Computed values

## alpha-quartz SiO2 in P3221, P on O's site, net spin 1 μB at charge +2 and 2 μB at charge +1, in a metastable form at charge +2
DFT (r2SCAN) results
remark: it has rearranged away from the named sites; the spin is unsure
configuration coordinate displacement ΔQ for the +2/+1 transition: 7.96 amu^½ Å
maximum ionic displacement between the +2 and +1 charge states: 0.65 Å